Compound & Symmetry & System & Method & Remark & Result \\
\hline
ordered Ge$_{0.25}$Si$_{0.75}$O$_2$ & #71 & at 6 GPa & GGA-PBEsol & without LO-TO splitting & ω$_{max}$(Γ) 931 cm-1 \\
GaAl$_4$BN$_6$ & #8 & at 3 GPa & HSE06@PBE & - & calculated band gap 4.86 eV \\
AgLi$_3$H$_8$N$_4$ & #82 & -3% biaxial strain parallel to (001) & GGA-PBEsol & - & volume per atom 7.9 Å³/atom \\
RbSr2AsI2 & P-6m2 & - & GGA-PBEsol & - & conduction-band effective mass 0.22 mₑ \\
ordered CdSe$_{0.5}$Te$_{0.5}$ & #115 & +3% biaxial strain parallel to (001) & GGA-PBEsol & - & strain energy per atom 6.612 meV atom⁻¹; average in-plane stress (tensile positive) 1.167 GPa \\
AuCoZn2 & No. 123 & - & PET-OMat-S (machine-learned potential) & - & volume per atom 14.0 Å³/atom \\
SrHfO$_3$ & #74 & - & GGA-PBE & - & relative energy vs. the I4/mcm polymorph -3.36 meV atom⁻¹ \\
Fe2Co3Pt3 & P4mm & - & r²SCAN & - & mean density of states in a window of roughly ±0.2 eV centred on E$_F$ 0.576 states/eV per atom; spin polarization around the Fermi energy -48.92 %; largest local spin magnetic moment μ$_{spin}$ 3.187 Bohr magnetons \\
NiO$_2$ & #194 & - & PBE+D3(BJ) & - & calculated minimum vertical band gap 1.131 eV \\
FeNiP2Cl2 & Pm & at 6 GPa & r²SCAN & - & mean density of states in a window of roughly ±0.2 eV centred on E$_F$ 0.488 states/eV per atom \\
Li$_8$Se$_3$O & #221 & - & GGA-PBE & without LO-TO splitting & ω$_{max}$(Γ) 531 cm-1 \\
Hf3TiO8 & P-4m2 & at 12 GPa & GGA-PBEsol & - & conduction-band effective mass 1.21 mₑ \\
PtCu$_2$Al$_2$ & #160 & - & EAM (force field) & doubtful: it relaxed to a cell whose proportions differ from the given one's by over 8% & C$_{44}$ 32.22 GPa; isotropic Poisson ratio (VRH) 0.355; longitudinal wave velocity of the polycrystalline aggregate 4.383 km s⁻¹; transverse acoustic velocity v$_T$ in polycrystalline form 2.079 km s⁻¹; elastic Debye temperature θ$_D$ 288.0 K \\
BiScO$_3$ & #140 & - & HSE06 & - & calculated band gap 1.77 eV \\
Cu$_2$ZnZrSe$_4$ & #121 & - & GGA-PBEsol & - & volume per atom 22.6 Å³/atom \\
IrCoGeSi & #4 & uniaxial strain ∥ [001]: -2% & r²SCAN & - & lattice parameter a 4.615 Å; cell parameter along the b axis 4.762 Å; lattice constant c 4.662 Å; ρ 11.41 g/cm3; average distance from each atom to its closest neighbor 2.327 Å; shortest bond length from Si to its first coordination sphere 2.290 Å \\